Simulation summary

* AlIn4P2Sb3 [Cm]: r²SCAN formation energy -0.3 eV/atom